DFT results

We ran MACE-MPA-0 (machine-learned potential) on the (100) facet of NiCo2Si6 (space group I4/mmm, No. 139) (7.6 Å film) and found that its surface energy per unit area is 1.47 J/m^2.
We ran MACE-MPA-0 (machine-learned potential) on the (11-20) facet of Na6SbBi (space group P-6m2, No. 187) (13.6 Å film) and found that its surface energy per unit area is 0.31 J/m^2.